Relaxed structures from a DFT study of Ru(EtCp)2 adsorbed on fluorinated rutile TiO2(110), with 5.2 terminal F and 5.2 bridging F per nm²

They can include metastable forms and reference structures, such as a clean host or a free molecule. Learned potentials proposed many of the starting structures, and made any amorphous part.

A slab (C14F12H30O72RuTi36), relaxed in r2SCAN+rVV10 with the first 54 atoms held:
165
Lattice="10.9719 0 0 3.3121 10.4601 0 0 0 35" pbc="T T F"
H 0.694 0.504 5
H 3.074 2.247 5
H 5.455 3.991 5
H 7.835 5.734 5
H 10.216 7.477 5
H 12.597 9.221 5
H 6.2 1.511 5.433
O 2.484 1.582 5.391
O 4.865 3.325 5.391
H 8.581 3.255 5.433
H 10.962 4.998 5.433
O 7.245 5.068 5.391
H 2.371 6.741 5.433
O 9.626 6.812 5.391
H 4.751 8.485 5.433
O 12.007 8.555 5.391
H 7.132 10.228 5.433
O 3.415 10.299 5.391
O 6.676 0.872 6.001
O 9.057 2.615 6.001
O 11.438 4.358 6.001
O 2.846 6.102 6.001
O 5.227 7.845 6.001
O 7.608 9.588 6.001
Ti 0 0 7.27
Ti 5.486 0 7.27
O 9.032 0.152 7.27
O 4.321 1.591 7.27
Ti 2.381 1.743 7.27
Ti 7.867 1.743 7.27
O 11.413 1.895 7.27
O 6.701 3.335 7.27
Ti 4.761 3.487 7.27
Ti 10.247 3.487 7.27
O 2.821 3.639 7.27
O 9.082 5.078 7.27
Ti 1.656 5.23 7.27
Ti 7.142 5.23 7.27
O 5.202 5.382 7.27
O 11.463 6.821 7.27
Ti 4.037 6.973 7.27
Ti 9.523 6.973 7.27
O 7.583 7.125 7.27
O 2.871 8.565 7.27
Ti 6.417 8.717 7.27
Ti 11.903 8.717 7.27
O 9.963 8.869 7.27
O 5.252 10.308 7.27
O 6.676 0.872 8.538
O 9.057 2.615 8.538
O 11.438 4.358 8.538
O 2.846 6.102 8.538
O 5.227 7.845 8.538
O 7.608 9.588 8.538
O 2.403 1.734 9.292
O 4.783 3.479 9.292
O 7.164 5.22 9.292
O 9.544 6.965 9.294
O 11.926 8.708 9.293
O 3.333 10.451 9.293
O 8.619 0.723 10.537
Ti 6.682 0.855 10.479
O 4.759 1 10.547
O 11 2.466 10.536
Ti 9.064 2.597 10.479
O 7.14 2.743 10.548
O 2.409 4.21 10.536
Ti 11.442 4.346 10.475
O 9.52 4.487 10.547
O 4.789 5.953 10.537
Ti 2.854 6.085 10.478
O 11.901 6.23 10.546
O 7.17 7.696 10.537
Ti 5.234 7.83 10.48
O 3.31 7.974 10.548
O 9.551 9.439 10.537
Ti 7.613 9.574 10.481
O 5.691 9.717 10.548
Ti 1.162 0.831 10.573
Ti 3.541 2.573 10.575
Ti 5.923 4.314 10.57
Ti 8.305 6.061 10.571
Ti 10.684 7.802 10.579
Ti 13.066 9.544 10.569
O 2.392 1.742 11.835
O 4.777 3.478 11.834
O 7.155 5.227 11.834
O 9.54 6.964 11.838
O 11.916 8.711 11.836
O 3.328 10.454 11.834
O 6.688 0.86 12.524
O 9.071 2.606 12.521
O 11.451 4.351 12.521
O 2.858 6.093 12.522
O 5.242 7.837 12.524
O 7.624 9.578 12.525
Ti 5.459 0.041 13.71
Ti 7.835 1.788 13.7
Ti 10.225 3.526 13.695
Ti 12.61 5.267 13.695
Ti 4.011 7.024 13.704
Ti 6.393 8.761 13.707
O 9.03 0.172 13.806
O 4.35 1.553 13.788
O 11.407 1.914 13.808
O 6.74 3.303 13.785
O 2.817 3.658 13.815
O 9.113 5.04 13.803
O 5.191 5.396 13.801
O 11.498 6.786 13.809
O 7.582 7.146 13.803
O 2.902 8.528 13.785
O 9.957 8.883 13.81
O 5.292 10.277 13.784
Ti 10.948 0.037 13.884
Ti 2.365 1.769 13.896
Ti 4.743 3.522 13.889
Ti 7.118 5.271 13.88
Ti 9.505 7.004 13.901
Ti 11.881 8.752 13.89
F 6.691 0.867 15.03
F 9.072 2.601 15.028
F 11.448 4.346 15.03
F 2.863 6.095 15.027
F 5.239 7.837 15.028
F 7.621 9.58 15.032
F 2.401 1.721 15.669
F 4.815 3.431 15.658
F 7.142 5.225 15.656
F 9.545 6.945 15.676
F 11.93 8.71 15.665
F 3.37 10.414 15.652
H 11.925 6.432 16.628
H 2.254 4.004 16.846
H 8.969 4.231 16.761
H 10.705 2.07 17.182
H 8.346 1.193 17.293
H 3.655 4.864 17.415
H 12.838 10.385 17.635
C 12.03 6.344 17.695
C 9.048 4.23 17.834
C 2.739 4.366 17.757
C 9.109 0.862 18.001
C 10.211 1.921 18.146
H 3.699 2.47 18.08
C 1.872 5.398 18.395
H 8.041 6.146 18.367
H 10.712 7.993 18.409
C 3.106 3.187 18.645
C 9.64 3.206 18.64
C 11.381 7.181 18.647
C 8.545 5.249 18.693
H 10.974 1.562 18.842
Ru 10.699 5.141 18.945
H 8.619 0.683 18.96
H 2.21 2.678 19.007
H 3.691 3.503 19.511
C 12.658 5.633 19.797
C 9.529 3.619 20.006
C 8.845 4.873 20.042
C 11.768 6.74 19.953
H 2.154 5.082 20.598
H 9.883 3.062 20.861
H 8.603 5.438 20.929
H 11.444 7.164 20.891

A slab (C14F12H30O72RuTi36), relaxed in r2SCAN+rVV10 with the first 54 atoms held:
165
Lattice="10.9719 0 0 3.3121 10.4601 0 0 0 35" pbc="T T F"
H 0.694 0.504 5
H 3.074 2.247 5
H 5.455 3.991 5
H 7.835 5.734 5
H 10.216 7.477 5
H 12.597 9.221 5
H 6.2 1.511 5.433
O 2.484 1.582 5.391
O 4.865 3.325 5.391
H 8.581 3.255 5.433
H 10.962 4.998 5.433
O 7.245 5.068 5.391
H 2.371 6.741 5.433
O 9.626 6.812 5.391
H 4.751 8.485 5.433
O 12.007 8.555 5.391
H 7.132 10.228 5.433
O 3.415 10.299 5.391
O 6.676 0.872 6.001
O 9.057 2.615 6.001
O 11.438 4.358 6.001
O 2.846 6.102 6.001
O 5.227 7.845 6.001
O 7.608 9.588 6.001
Ti 0 0 7.27
Ti 5.486 0 7.27
O 9.032 0.152 7.27
O 4.321 1.591 7.27
Ti 2.381 1.743 7.27
Ti 7.867 1.743 7.27
O 11.413 1.895 7.27
O 6.701 3.335 7.27
Ti 4.761 3.487 7.27
Ti 10.247 3.487 7.27
O 2.821 3.639 7.27
O 9.082 5.078 7.27
Ti 1.656 5.23 7.27
Ti 7.142 5.23 7.27
O 5.202 5.382 7.27
O 11.463 6.821 7.27
Ti 4.037 6.973 7.27
Ti 9.523 6.973 7.27
O 7.583 7.125 7.27
O 2.871 8.565 7.27
Ti 6.417 8.717 7.27
Ti 11.903 8.717 7.27
O 9.963 8.869 7.27
O 5.252 10.308 7.27
O 6.676 0.872 8.538
O 9.057 2.615 8.538
O 11.438 4.358 8.538
O 2.846 6.102 8.538
O 5.227 7.845 8.538
O 7.608 9.588 8.538
O 2.401 1.731 9.29
O 4.782 3.475 9.291
O 7.163 5.219 9.292
O 9.544 6.962 9.293
O 11.923 8.705 9.293
O 3.334 10.449 9.294
O 8.625 0.726 10.533
Ti 6.7 0.867 10.479
O 4.764 1.003 10.549
O 11.005 2.469 10.534
Ti 9.079 2.611 10.479
O 7.145 2.746 10.549
O 2.413 4.212 10.535
Ti 11.461 4.353 10.479
O 4.793 5.955 10.533
Ti 2.868 6.098 10.48
O 7.174 7.699 10.535
Ti 5.249 7.838 10.479
O 3.314 7.976 10.549
O 9.556 9.443 10.534
Ti 7.63 9.585 10.477
O 5.694 9.719 10.55
Ti 1.255 0.895 10.555
Ti 3.648 2.648 10.569
Ti 6.028 4.392 10.576
O 9.526 4.489 10.55
Ti 8.404 6.133 10.579
O 11.906 6.233 10.55
Ti 10.782 7.873 10.572
Ti 13.158 9.614 10.585
O 2.396 1.738 11.832
O 4.775 3.486 11.834
O 7.157 5.228 11.836
O 9.538 6.971 11.837
O 11.919 8.715 11.837
O 3.325 10.458 11.837
O 6.705 0.859 12.522
O 9.079 2.602 12.523
O 11.459 4.347 12.524
O 2.867 6.09 12.527
O 5.243 7.825 12.522
O 7.631 9.574 12.518
Ti 5.465 0.05 13.697
Ti 7.849 1.786 13.706
Ti 10.219 3.542 13.699
Ti 12.608 5.276 13.704
Ti 4.014 7.018 13.712
Ti 6.399 8.755 13.689
O 9.032 0.169 13.818
O 4.369 1.557 13.763
Ti 2.363 1.778 13.849
O 11.414 1.911 13.827
O 6.741 3.301 13.785
O 2.82 3.656 13.817
O 9.118 5.043 13.786
O 5.2 5.396 13.82
O 11.501 6.787 13.791
O 7.581 7.143 13.813
O 2.907 8.526 13.789
O 9.964 8.886 13.817
O 5.285 10.265 13.775
Ti 10.962 0.033 13.889
Ti 4.751 3.52 13.892
Ti 7.125 5.265 13.908
Ti 9.509 7.016 13.902
Ti 11.889 8.753 13.907
F 6.688 0.871 15.027
F 9.077 2.61 15.031
F 11.447 4.355 15.029
F 2.862 6.095 15.036
F 5.244 7.845 15.03
F 7.616 9.589 15.022
F 2.475 1.669 15.626
F 4.805 3.426 15.664
F 7.182 5.192 15.67
F 9.558 6.938 15.667
F 11.944 8.684 15.675
F 3.353 10.407 15.666
H 11.205 2.316 16.635
H 5.679 9.851 16.746
H 2.557 3.726 16.773
H 4.546 1.069 16.969
H 8.865 9.22 17.263
H 1.704 5.104 17.429
H 6.768 0.023 17.468
C 11.285 2.442 17.701
C 2.239 4.187 17.71
C 5.752 9.925 17.817
C 9.168 10.06 17.89
C 4.752 0.666 17.963
H 4.152 5.151 17.966
C 1.253 3.285 18.376
C 3.504 0.093 18.542
H 9.692 1.078 18.469
C 3.459 4.543 18.548
H 3.877 8.926 18.502
H 5.096 1.502 18.578
C 10.488 1.777 18.677
C 4.791 9.442 18.752
Ru 1.574 1.142 18.928
H 3.989 3.641 18.86
H 9.395 9.668 18.884
H 3.185 5.105 19.444
C 1.059 3.1 19.783
C 3.173 0.023 19.933
C 10.952 2.182 19.97
C 5.244 9.789 20.066
H 1.616 3.586 20.568
H 3.776 0.409 20.742
H 10.558 1.853 20.919
H 4.737 9.568 20.992

A slab (C14F12H30O72RuTi36), relaxed in r2SCAN+rVV10 with the first 54 atoms held:
165
Lattice="10.9719 0 0 3.3121 10.4601 0 0 0 35" pbc="T T F"
H 0.694 0.504 5
H 3.074 2.247 5
H 5.455 3.991 5
H 7.835 5.734 5
H 10.216 7.477 5
H 12.597 9.221 5
H 6.2 1.511 5.433
O 2.484 1.582 5.391
O 4.865 3.325 5.391
H 8.581 3.255 5.433
H 10.962 4.998 5.433
O 7.245 5.068 5.391
H 2.371 6.741 5.433
O 9.626 6.812 5.391
H 4.751 8.485 5.433
O 12.007 8.555 5.391
H 7.132 10.228 5.433
O 3.415 10.299 5.391
O 6.676 0.872 6.001
O 9.057 2.615 6.001
O 11.438 4.358 6.001
O 2.846 6.102 6.001
O 5.227 7.845 6.001
O 7.608 9.588 6.001
Ti 0 0 7.27
Ti 5.486 0 7.27
O 9.032 0.152 7.27
O 4.321 1.591 7.27
Ti 2.381 1.743 7.27
Ti 7.867 1.743 7.27
O 11.413 1.895 7.27
O 6.701 3.335 7.27
Ti 4.761 3.487 7.27
Ti 10.247 3.487 7.27
O 2.821 3.639 7.27
O 9.082 5.078 7.27
Ti 1.656 5.23 7.27
Ti 7.142 5.23 7.27
O 5.202 5.382 7.27
O 11.463 6.821 7.27
Ti 4.037 6.973 7.27
Ti 9.523 6.973 7.27
O 7.583 7.125 7.27
O 2.871 8.565 7.27
Ti 6.417 8.717 7.27
Ti 11.903 8.717 7.27
O 9.963 8.869 7.27
O 5.252 10.308 7.27
O 6.676 0.872 8.538
O 9.057 2.615 8.538
O 11.438 4.358 8.538
O 2.846 6.102 8.538
O 5.227 7.845 8.538
O 7.608 9.588 8.538
O 2.404 1.734 9.293
O 4.783 3.477 9.293
O 7.164 5.22 9.293
O 9.545 6.963 9.291
O 11.925 8.707 9.29
O 3.333 10.449 9.293
O 8.62 0.722 10.535
Ti 6.685 0.857 10.478
O 11 2.465 10.534
Ti 9.064 2.601 10.481
O 7.14 2.742 10.55
O 2.408 4.208 10.536
Ti 11.445 4.342 10.478
O 9.521 4.485 10.549
O 4.79 5.952 10.534
Ti 2.853 6.088 10.477
O 11.901 6.229 10.549
O 7.171 7.695 10.534
Ti 5.236 7.829 10.48
O 3.31 7.972 10.549
O 9.552 9.438 10.535
Ti 7.615 9.574 10.478
O 5.691 9.715 10.549
Ti 1.167 0.832 10.584
O 4.76 0.998 10.55
Ti 3.543 2.571 10.573
Ti 5.921 4.313 10.578
Ti 8.298 6.053 10.578
Ti 10.681 7.799 10.564
Ti 13.073 9.55 10.559
O 2.395 1.734 11.835
O 4.777 3.478 11.836
O 7.157 5.222 11.837
O 9.538 6.967 11.835
O 11.92 8.709 11.831
O 3.327 10.454 11.834
O 6.697 0.854 12.523
O 9.077 2.597 12.527
O 11.454 4.334 12.523
O 2.868 6.081 12.52
O 5.252 7.826 12.523
O 7.627 9.569 12.523
Ti 7.926 1.671 13.707
Ti 10.302 3.417 13.711
Ti 1.716 5.151 13.692
Ti 4.093 6.907 13.698
Ti 6.475 8.646 13.709
Ti 8.848 10.4 13.695
O 9.032 0.165 13.793
O 4.358 1.549 13.807
O 11.411 1.905 13.8
O 6.739 3.295 13.812
O 2.82 3.648 13.79
O 9.117 5.035 13.806
O 5.202 5.394 13.796
O 11.496 6.776 13.8
O 7.581 7.137 13.794
O 2.916 8.523 13.788
Ti 11.95 8.65 13.849
O 9.964 8.881 13.802
O 5.29 10.267 13.808
Ti 2.426 1.682 13.907
Ti 4.813 3.428 13.9
Ti 7.189 5.17 13.905
Ti 9.57 6.914 13.884
Ti 3.361 10.396 13.894
F 6.692 0.857 15.03
F 9.075 2.597 15.037
F 11.458 4.347 15.03
F 2.857 6.089 15.023
F 5.241 7.832 15.029
F 7.629 9.57 15.031
F 11.949 8.709 15.633
F 2.383 1.753 15.669
F 4.757 3.501 15.666
F 7.145 5.246 15.674
F 9.517 6.968 15.661
F 3.311 10.451 15.668
H 9.701 9.305 16.638
H 11.842 6.391 16.661
H 8.732 0.219 16.876
H 3.037 8.038 17.002
H 4.06 5.726 17.276
H 7.859 1.582 17.536
H 5.252 7.004 17.517
C 11.888 6.413 17.736
C 9.761 9.391 17.709
C 8.387 0.659 17.814
C 4.34 6.561 17.919
C 3.22 7.61 17.991
H 10.292 1.612 18.149
H 9.996 5.385 18.324
H 8.15 8.005 18.395
C 10.695 10.202 18.431
C 12.933 7.005 18.515
C 10.904 5.887 18.622
H 3.534 8.432 18.64
C 8.945 8.692 18.645
C 9.579 0.996 18.697
H 4.558 6.159 18.91
Ru 10.996 8.037 18.904
H 10.097 0.088 19.012
H 9.278 1.544 19.593
C 10.476 9.962 19.826
C 12.569 6.868 19.893
C 11.324 6.17 19.961
C 9.389 9.043 19.959
H 11.023 10.413 20.64
H 13.151 7.214 20.734
H 10.794 5.906 20.863
H 8.979 8.68 20.889

A slab (C14F12H30O72RuTi36), relaxed in r2SCAN+rVV10 with the first 54 atoms held:
165
Lattice="10.9719 0 0 3.3121 10.4601 0 0 0 35" pbc="T T F"
H 0.694 0.504 5
H 3.074 2.247 5
H 5.455 3.991 5
H 7.835 5.734 5
H 10.216 7.477 5
H 12.597 9.221 5
H 6.2 1.511 5.433
O 2.484 1.582 5.391
O 4.865 3.325 5.391
H 8.581 3.255 5.433
H 10.962 4.998 5.433
O 7.245 5.068 5.391
H 2.371 6.741 5.433
O 9.626 6.812 5.391
H 4.751 8.485 5.433
O 12.007 8.555 5.391
H 7.132 10.228 5.433
O 3.415 10.299 5.391
O 6.676 0.872 6.001
O 9.057 2.615 6.001
O 11.438 4.358 6.001
O 2.846 6.102 6.001
O 5.227 7.845 6.001
O 7.608 9.588 6.001
Ti 0 0 7.27
Ti 5.486 0 7.27
O 9.032 0.152 7.27
O 4.321 1.591 7.27
Ti 2.381 1.743 7.27
Ti 7.867 1.743 7.27
O 11.413 1.895 7.27
O 6.701 3.335 7.27
Ti 4.761 3.487 7.27
Ti 10.247 3.487 7.27
O 2.821 3.639 7.27
O 9.082 5.078 7.27
Ti 1.656 5.23 7.27
Ti 7.142 5.23 7.27
O 5.202 5.382 7.27
O 11.463 6.821 7.27
Ti 4.037 6.973 7.27
Ti 9.523 6.973 7.27
O 7.583 7.125 7.27
O 2.871 8.565 7.27
Ti 6.417 8.717 7.27
Ti 11.903 8.717 7.27
O 9.963 8.869 7.27
O 5.252 10.308 7.27
O 6.676 0.872 8.538
O 9.057 2.615 8.538
O 11.438 4.358 8.538
O 2.846 6.102 8.538
O 5.227 7.845 8.538
O 7.608 9.588 8.538
O 2.402 1.73 9.293
O 4.783 3.473 9.293
O 7.163 5.216 9.293
O 9.546 6.96 9.294
O 11.924 8.704 9.292
O 3.334 10.447 9.293
O 8.624 0.723 10.529
Ti 6.698 0.862 10.479
O 11.005 2.467 10.529
Ti 9.078 2.608 10.476
O 2.415 4.211 10.531
Ti 11.462 4.349 10.479
O 4.795 5.954 10.532
Ti 2.868 6.096 10.481
O 7.175 7.697 10.531
Ti 5.25 7.836 10.482
O 9.555 9.44 10.531
Ti 7.628 9.581 10.48
Ti 1.261 0.899 10.569
O 4.763 1 10.552
Ti 3.645 2.644 10.575
O 7.145 2.744 10.552
Ti 6.024 4.386 10.572
O 9.527 4.488 10.551
Ti 8.402 6.127 10.582
O 11.907 6.232 10.552
Ti 10.779 7.869 10.563
O 3.316 7.975 10.553
Ti 13.165 9.617 10.574
O 5.694 9.718 10.552
O 0.01 0.002 11.838
O 2.392 1.741 11.837
O 4.774 3.485 11.836
O 7.157 5.229 11.838
O 9.535 6.973 11.836
O 11.918 8.715 11.834
O 6.701 0.847 12.518
O 9.085 2.593 12.516
O 11.469 4.335 12.519
O 2.877 6.082 12.524
O 5.256 7.822 12.527
O 7.629 9.563 12.524
Ti 5.459 0.044 13.7
Ti 7.842 1.792 13.69
Ti 10.225 3.536 13.69
Ti 12.609 5.279 13.705
Ti 4.015 7.021 13.708
Ti 6.394 8.76 13.711
O 9.031 0.163 13.828
O 4.359 1.55 13.767
O 11.415 1.908 13.835
O 6.742 3.293 13.765
O 2.826 3.65 13.827
O 9.124 5.038 13.77
O 5.208 5.392 13.833
O 11.502 6.779 13.764
O 7.586 7.133 13.834
O 2.916 8.527 13.771
O 9.966 8.879 13.825
O 5.288 10.265 13.779
Ti 10.959 0.035 13.894
Ti 2.371 1.777 13.885
Ti 4.748 3.521 13.899
Ti 7.13 5.264 13.901
Ti 9.512 7.008 13.9
Ti 11.89 8.75 13.869
F 6.679 0.878 15.017
F 9.065 2.614 15.021
F 11.446 4.364 15.02
F 2.858 6.099 15.029
F 5.24 7.84 15.034
F 7.624 9.585 15.029
F 11.974 8.634 15.644
F 2.449 1.672 15.657
F 4.839 3.402 15.664
F 7.224 5.133 15.666
F 9.593 6.894 15.667
F 3.355 10.399 15.67
H 11.285 2.378 16.549
H 8.344 0.267 16.637
H 9.643 4.415 17.282
H 6.975 2.497 17.361
C 8.133 0.597 17.639
C 11.082 2.715 17.551
H 1.382 0.311 17.931
C 10.22 3.783 17.942
H 11.001 7.923 17.859
C 7.415 1.768 18.026
H 13.257 9.011 17.985
H 2.639 1.404 18.425
C 1.662 1.007 18.727
C 0.692 2.142 18.725
Ru 9.455 1.92 18.765
H 12.14 6.93 18.772
C 11.596 7.876 18.771
C 12.577 9.056 18.84
C 11.851 10.359 18.819
C 10.242 3.856 19.371
C 7.395 1.811 19.457
H 10.918 7.885 19.627
H 13.181 8.983 19.749
C 8.095 0.665 19.945
C 11.123 2.839 19.855
H 9.689 4.556 19.977
H 5.776 9.897 19.978
C 1.783 0.285 20.061
H 6.935 2.578 20.061
H 4.125 10.37 20.393
H 2.171 0.945 20.839
H 11.351 2.643 20.89
H 8.248 0.406 20.983

A slab (C14F12H30O72RuTi36), relaxed in r2SCAN+rVV10 with the first 54 atoms held:
165
Lattice="10.9719 0 0 3.3121 10.4601 0 0 0 35" pbc="T T F"
H 0.694 0.504 5
H 3.074 2.247 5
H 5.455 3.991 5
H 7.835 5.734 5
H 10.216 7.477 5
H 12.597 9.221 5
H 6.2 1.511 5.433
O 2.484 1.582 5.391
O 4.865 3.325 5.391
H 8.581 3.255 5.433
H 10.962 4.998 5.433
O 7.245 5.068 5.391
H 2.371 6.741 5.433
O 9.626 6.812 5.391
H 4.751 8.485 5.433
O 12.007 8.555 5.391
H 7.132 10.228 5.433
O 3.415 10.299 5.391
O 6.676 0.872 6.001
O 9.057 2.615 6.001
O 11.438 4.358 6.001
O 2.846 6.102 6.001
O 5.227 7.845 6.001
O 7.608 9.588 6.001
Ti 0 0 7.27
Ti 5.486 0 7.27
O 9.032 0.152 7.27
O 4.321 1.591 7.27
Ti 2.381 1.743 7.27
Ti 7.867 1.743 7.27
O 11.413 1.895 7.27
O 6.701 3.335 7.27
Ti 4.761 3.487 7.27
Ti 10.247 3.487 7.27
O 2.821 3.639 7.27
O 9.082 5.078 7.27
Ti 1.656 5.23 7.27
Ti 7.142 5.23 7.27
O 5.202 5.382 7.27
O 11.463 6.821 7.27
Ti 4.037 6.973 7.27
Ti 9.523 6.973 7.27
O 7.583 7.125 7.27
O 2.871 8.565 7.27
Ti 6.417 8.717 7.27
Ti 11.903 8.717 7.27
O 9.963 8.869 7.27
O 5.252 10.308 7.27
O 6.676 0.872 8.538
O 9.057 2.615 8.538
O 11.438 4.358 8.538
O 2.846 6.102 8.538
O 5.227 7.845 8.538
O 7.608 9.588 8.538
O 2.404 1.734 9.292
O 4.782 3.478 9.292
O 7.165 5.22 9.292
O 9.546 6.966 9.291
O 11.926 8.707 9.293
O 3.334 10.452 9.294
O 8.62 0.722 10.537
Ti 6.684 0.856 10.479
O 4.76 1 10.548
O 11.001 2.466 10.537
Ti 9.064 2.599 10.481
O 7.141 2.743 10.547
O 2.41 4.21 10.538
Ti 11.444 4.342 10.479
O 9.521 4.486 10.547
O 4.79 5.953 10.536
Ti 2.853 6.086 10.479
O 11.902 6.23 10.548
O 7.17 7.697 10.536
Ti 5.233 7.83 10.474
O 3.311 7.973 10.546
O 9.552 9.44 10.537
Ti 7.615 9.573 10.478
O 5.691 9.717 10.546
Ti 1.161 0.827 10.578
Ti 3.542 2.571 10.568
Ti 5.925 4.317 10.572
Ti 8.302 6.058 10.577
Ti 10.685 7.802 10.566
Ti 13.067 9.546 10.576
O 2.395 1.739 11.835
O 4.781 3.478 11.832
O 7.154 5.229 11.833
O 9.539 6.964 11.832
O 11.919 8.713 11.836
O 3.331 10.449 11.84
O 6.694 0.863 12.525
O 9.075 2.602 12.525
O 11.451 4.347 12.525
O 2.861 6.095 12.522
O 5.239 7.84 12.521
O 7.62 9.58 12.522
Ti 5.463 0.048 13.702
Ti 7.845 1.787 13.708
Ti 10.222 3.527 13.709
Ti 12.599 5.273 13.702
Ti 4.019 7.008 13.697
Ti 6.402 8.749 13.696
O 9.033 0.17 13.808
O 4.352 1.553 13.786
O 11.407 1.909 13.808
O 6.746 3.305 13.785
O 2.822 3.661 13.801
O 9.111 5.037 13.785
O 5.197 5.401 13.805
O 11.502 6.79 13.787
O 7.579 7.145 13.805
O 2.905 8.527 13.811
O 9.955 8.883 13.801
O 5.291 10.274 13.812
Ti 10.958 0.027 13.905
Ti 2.358 1.777 13.887
Ti 4.738 3.52 13.879
Ti 7.129 5.255 13.902
Ti 9.507 7.01 13.881
Ti 11.884 8.756 13.887
F 6.688 0.863 15.03
F 9.072 2.606 15.033
F 11.454 4.352 15.03
F 2.864 6.085 15.029
F 5.246 7.832 15.032
F 7.63 9.575 15.029
F 4.827 3.44 15.647
F 9.56 6.911 15.649
F 2.405 1.756 15.662
F 7.159 5.223 15.671
F 11.9 8.708 15.662
F 3.339 10.437 15.681
H 2.943 7.815 16.691
H 5.925 10.003 16.666
H 4.654 5.677 17.132
H 7.482 7.76 17.132
H 2.378 4.647 17.382
H 9.139 9.632 17.37
C 5.926 9.985 17.742
H 3.642 3.477 17.765
C 2.978 7.809 17.766
H 9.88 8.08 17.764
C 3.18 4.41 18.085
C 4.218 5.542 18.124
C 7.738 8.146 18.122
C 9.127 8.802 18.079
H 1.147 1.132 18.223
H 12.843 9.677 18.267
C 1.834 0.378 18.575
C 3.582 6.808 18.589
C 13.372 8.802 18.61
C 6.714 9.131 18.574
H 5.036 5.268 18.797
H 7.757 7.29 18.802
Ru 4.546 8.784 18.947
H 2.731 4.264 19.07
H 9.4 9.193 19.061
C 2.118 0.041 19.937
C 6.387 9.441 19.936
C 3.402 7.21 19.953
C 13.635 8.431 19.968
H 1.683 0.502 20.81
H 3.746 6.663 20.819
H 6.814 8.968 20.807
H 13.333 8.98 20.847

A slab (C14F12H30O72RuTi36), relaxed in r2SCAN+rVV10 with the first 54 atoms held:
165
Lattice="10.9719 0 0 3.3121 10.4601 0 0 0 35" pbc="T T F"
H 0.694 0.504 5
H 3.074 2.247 5
H 5.455 3.991 5
H 7.835 5.734 5
H 10.216 7.477 5
H 12.597 9.221 5
H 6.2 1.511 5.433
O 2.484 1.582 5.391
O 4.865 3.325 5.391
H 8.581 3.255 5.433
H 10.962 4.998 5.433
O 7.245 5.068 5.391
H 2.371 6.741 5.433
O 9.626 6.812 5.391
H 4.751 8.485 5.433
O 12.007 8.555 5.391
H 7.132 10.228 5.433
O 3.415 10.299 5.391
O 6.676 0.872 6.001
O 9.057 2.615 6.001
O 11.438 4.358 6.001
O 2.846 6.102 6.001
O 5.227 7.845 6.001
O 7.608 9.588 6.001
Ti 0 0 7.27
Ti 5.486 0 7.27
O 9.032 0.152 7.27
O 4.321 1.591 7.27
Ti 2.381 1.743 7.27
Ti 7.867 1.743 7.27
O 11.413 1.895 7.27
O 6.701 3.335 7.27
Ti 4.761 3.487 7.27
Ti 10.247 3.487 7.27
O 2.821 3.639 7.27
O 9.082 5.078 7.27
Ti 1.656 5.23 7.27
Ti 7.142 5.23 7.27
O 5.202 5.382 7.27
O 11.463 6.821 7.27
Ti 4.037 6.973 7.27
Ti 9.523 6.973 7.27
O 7.583 7.125 7.27
O 2.871 8.565 7.27
Ti 6.417 8.717 7.27
Ti 11.903 8.717 7.27
O 9.963 8.869 7.27
O 5.252 10.308 7.27
O 6.676 0.872 8.538
O 9.057 2.615 8.538
O 11.438 4.358 8.538
O 2.846 6.102 8.538
O 5.227 7.845 8.538
O 7.608 9.588 8.538
O 2.402 1.733 9.293
O 4.785 3.478 9.293
O 7.165 5.221 9.293
O 9.546 6.964 9.293
O 11.926 8.707 9.291
O 3.334 10.45 9.291
O 8.62 0.722 10.536
Ti 6.682 0.857 10.478
O 4.76 0.999 10.548
O 11.001 2.465 10.535
Ti 9.064 2.598 10.479
O 7.141 2.743 10.549
O 2.409 4.209 10.535
Ti 11.445 4.342 10.48
O 9.521 4.486 10.549
O 4.79 5.953 10.536
Ti 2.852 6.086 10.477
O 11.902 6.23 10.548
O 7.171 7.696 10.536
Ti 5.234 7.829 10.478
O 3.31 7.973 10.549
O 9.552 9.439 10.535
Ti 7.617 9.57 10.48
O 5.692 9.716 10.548
Ti 1.171 0.833 10.563
Ti 3.549 2.575 10.582
Ti 5.924 4.316 10.574
Ti 8.303 6.055 10.578
Ti 10.678 7.797 10.579
Ti 13.063 9.543 10.562
O 2.395 1.739 11.833
O 4.774 3.482 11.835
O 7.156 5.225 11.836
O 9.537 6.969 11.837
O 11.919 8.712 11.835
O 3.328 10.455 11.831
O 6.692 0.858 12.523
O 9.073 2.603 12.523
O 11.455 4.347 12.525
O 2.861 6.085 12.523
O 5.246 7.831 12.521
O 7.629 9.575 12.524
Ti 5.464 0.04 13.706
Ti 7.835 1.794 13.698
Ti 10.226 3.527 13.701
Ti 12.602 5.273 13.71
Ti 4.02 7.004 13.691
Ti 6.392 8.765 13.702
O 9.029 0.166 13.819
O 4.357 1.556 13.79
O 11.411 1.915 13.802
O 6.736 3.299 13.787
O 2.819 3.653 13.816
O 9.118 5.042 13.793
O 5.198 5.399 13.812
O 11.496 6.781 13.786
O 7.582 7.141 13.818
O 2.907 8.526 13.789
O 9.959 8.884 13.812
O 5.295 10.272 13.775
Ti 10.951 0.031 13.853
Ti 2.363 1.777 13.897
Ti 4.742 3.517 13.907
Ti 7.128 5.267 13.902
Ti 9.505 7.007 13.909
Ti 11.89 8.748 13.881
F 6.694 0.863 15.03
F 9.072 2.602 15.028
F 11.452 4.346 15.032
F 2.859 6.097 15.03
F 5.238 7.842 15.026
F 7.618 9.584 15.031
F 3.381 10.438 15.634
F 2.409 1.695 15.667
F 4.801 3.45 15.669
F 7.179 5.19 15.668
F 9.566 6.939 15.677
F 11.928 8.659 15.658
H 8.799 0.566 16.617
H 3.28 8.155 16.624
H 11.025 2.064 17.052
H 5.348 9.873 17.052
H 9.224 3.83 17.321
H 6.529 7.646 17.309
H 10.833 4.485 17.629
H 7.617 9.001 17.621
C 8.785 0.593 17.693
C 3.307 8.134 17.7
C 10.669 2.361 18.04
C 10.084 3.78 17.99
C 6.729 8.481 17.982
C 5.535 9.445 18.039
H 12.42 7.009 18.211
H 10.493 9.585 18.198
C 9.65 1.38 18.517
C 13.301 7.535 18.545
C 4.306 8.747 18.519
C 11.244 10.283 18.535
H 11.536 2.345 18.707
H 5.769 10.28 18.707
Ru 13.298 9.678 18.9
H 9.755 4.101 18.981
H 6.946 8.069 18.969
C 8.275 0.118 19.894
C 9.341 1.069 19.881
C 2.711 7.787 19.902
C 3.923 8.543 19.884
H 9.821 1.497 20.748
H 4.471 8.886 20.749
H 13.148 7.467 20.783
H 11.127 10.154 20.773
